Compound & Functional & Specific interfacial energy [J/m²] \\
\hline
La in contact with ZnTe(110) & DFT-r2SCAN & -4.09 \\
Zr in contact with BP(001) & DFT-r2SCAN & -0.715 \\
Tb on ZnTe(001) & DFT-r2SCAN & -2.04 \\
Ti on CdZnTe2(110) & DFT-r2SCAN & 0.215 \\